Simulation summary

At the r²SCAN+D3(BJ)-ATM level, the (100) surface of SrRu2SiP (I4mm) (8.2 Å film) shows a surface energy σ of 2.01 J m⁻².
At the PET-OMAD-S (machine-learned potential) level, the (10-10) surface of Ta4W5 (P-3m1) (11.7 Å film) shows a surface energy σ of 3.39 J m⁻².
At the HSE12 level, the (110) Zr5In3 surface (Fmmm) (5.1 Å thick) (remark: doubtful: it includes the strain energy of another functional's geometry) shows a surface energy σ of 1.46 J m⁻².
At the MACE-MPA-0 (machine-learned potential) level, the (11-20) NiAg2Cu4 surface (R3m) (4.0 Å thick) shows a surface energy σ of 1.19 J m⁻².
According to r²SCAN+SOC, the (110) TiMo2 surface (I4/mmm) (6.6 Å thick) has a surface energy σ of 2.70 J m⁻².
According to DFT (r2SCAN), the (001) Ta2Al surface (I4_1/amd) (12.9 Å thick) has a surface energy σ of 2.25 J m⁻².
According to hybrid DFT (HSE06), the (100) W7Ag surface (Cmmm) (4.7 Å thick) (remark: doubtful: it includes the strain energy of another functional's geometry) has a surface energy σ of 3.51 J m⁻².
At the hybrid DFT (HSE06) level, the (100) LiSrBi surface (Pnma) (4.0 Å thick) (remark: doubtful: the cells may differ in a second way, such as a distortion that only some of them made, so their differences needn't come from the stated change) shows a surface energy σ of 0.54 J m⁻².
According to DFT (r2SCAN), the (001) ScSbO4 surface (P2_1/c) (10.5 Å thick) has a surface energy σ of 1.54 J m⁻².
At the r²SCAN+rVV10 level, the (001) TaNi4P2 surface (P4_2/mnm) (5.2 Å thick) (remark: doubtful: it includes the strain energy of another functional's geometry) shows a surface energy σ of 2.45 J m⁻².
At the hybrid DFT (HSE06) level, the (110) Ti3Cu2 surface (I4/mmm) (8.7 Å thick) (remark: doubtful: it includes the strain energy of another functional's geometry) shows a surface energy σ of 1.82 J m⁻².
At the DFT (r2SCAN) level, the (11-20) Co6Pd surface (R-3m) (5.0 Å thick) shows a surface energy σ of 2.24 J m⁻².
According to DFT (PBEsol), the (001) alpha-NaVO3 surface (11.1 Å thick) has a surface energy σ of 0.45 J m⁻².
According to vdW-DF-cx, the (100) surface of AgAl3 (Pmmn) (5.8 Å film) (remark: doubtful: it includes the strain energy of another functional's geometry) has a surface energy σ of 1.23 J m⁻².
At the EAM (force field) level, the (11-20) CoNiCu6 surface (R3m) (3.7 Å thick) shows a surface energy σ of 1.87 J m⁻².
At the DFT (PBEsol) level, the (010) ordered InP0.5As0.5 surface (Cm) (4.2 Å thick) shows a surface energy σ of 0.50 J m⁻².
According to r²SCAN+rVV10, the (100) surface of Nb2Co2In (P4/mbm) (7.0 Å film) has a surface energy σ of 2.56 J m⁻².
According to DFT (PBEsol), the (101) surface of BaScSi (P4/nmm) (8.0 Å film) has a surface energy σ of 0.97 J m⁻².
At the hybrid DFT (HSE06) level, the (11-20) surface of BeZn3S2Se2 (R3m) (9.5 Å film) shows a surface energy σ of 0.40 J m⁻².
According to r²SCAN+D3(BJ), the (110) Y4Ag3Zn surface (P4/mmm) (10.1 Å thick) (remark: doubtful: it includes the strain energy of another functional's geometry) has a surface energy σ of 1.31 J m⁻².
At the r²SCAN+rVV10+SOC level, the (100) Nb3Ru4Cu surface (I4/mmm) (11.0 Å thick) (remark: doubtful: it includes the strain energy of another functional's geometry) shows a surface energy σ of 2.83 J m⁻².
At the WC level, the (001) ScIrO4 surface (P2_1/c) (3.5 Å thick) (remark: doubtful: it includes the strain energy of another functional's geometry) shows a surface energy σ of 1.24 J m⁻².
According to DFT (PBEsol), the (11-20) surface of Hf3VAl2C2 (P3m1) (4.7 Å film) has a surface energy σ of 2.47 J m⁻².
According to DFT (r2SCAN), the (100) surface of BaAgInP2 (C2/m) (12.9 Å film) has a surface energy σ of 0.37 J m⁻².
At the PET-MAD-S 1.6 (machine-learned potential) level, the (11-20) surface of BaSrBiAt (R3m) (7.5 Å film) shows a surface energy σ of 0.52 J m⁻².
At the PBEsol+SOC level, the (10-10) UCuGa surface (P6_3/mmc) (7.9 Å thick) shows a surface energy σ of 1.50 J m⁻².
At the HISS level, the (010) BaScAuS3 surface (P2_1/m) (5.9 Å thick) (remark: doubtful: it includes the strain energy of another functional's geometry) shows a surface energy σ of 0.66 J m⁻².
At the PET-OMat-S (machine-learned potential) level, the (10-10) CoCuSn2 surface (P-3m1) (13.8 Å thick) shows a surface energy σ of 0.93 J m⁻².
At the hybrid DFT (HSE06) level, the (10-10) Ti3AgTe6 surface (R-3) (7.6 Å thick) (remark: doubtful: it includes the strain energy of another functional's geometry) shows a surface energy σ of 0.39 J m⁻².
At the BEEF-vdW level, the (10-11) surface of Cu6Al (R-3m) (11.2 Å film) (remark: doubtful: it includes the strain energy of another functional's geometry) shows a surface energy σ of 1.26 J m⁻².
At the r²SCAN+SOC level, the (001) MgRh4Se8 surface (F-43m) (5.2 Å thick) (remark: doubtful: it includes the strain energy of another functional's geometry) shows a surface energy σ of 0.46 J m⁻².
At the DFT (PBEsol) level, the (110) surface of LaNiBi (F-43m) (9.4 Å film) shows a surface energy σ of 1.02 J m⁻².